Computed values

| crystal | space group | system | method | result |
|---|---|---|---|---|
| MgTaNbO₆ | P-42₁m, #113 | (100) facet, film thickness 4.7 Å | DFT (PBEsol) | average nearest-neighbor distance 1.875 Å; height difference between the highest and lowest nuclei in the film 4.428 Å; min. internuclear distance 1.792 Å |
| GaSb | - | (110) film, about 11 Å thick, with As for the outermost Sb | DFT (PBE) | average nearest-neighbor distance 2.589 Å; thickness excluding van der Waals radii 8.803 Å; nearest-neighbour separation between a substitutional atom and the host film 2.502 Å |